CCSD(T)//ωB97X-D3(BJ) run on CI3 + H channel of gas-phase CHI3 dissociation (remark: not checked against measurements) finished: bond dissociation energy at 0 K = 3.85 eV